{"compound": "Zr2SiGeO8", "space_group": "I-4m2", "method": "SevenNet-0 (machine-learned potential)", "mean atomic volume [Å³/atom]": 11.8}
{"compound": "fluorite-type cobalt disilicide", "space_group": "Fm-3m", "system": "+2% biaxial strain parallel to (001)", "method": "AM05", "in-plane ρ_0 × λ (⊥ c) [10⁻¹⁶ Ω m²]": 9.021, "ρλ along the c-axis [10⁻¹⁶ Ω m²]": 9.979, "ΔE vs. the undeformed cell [meV/atom]": 7.387, "average in-plane normal stress (+ tensile, − compressive) [GPa]": 4.801}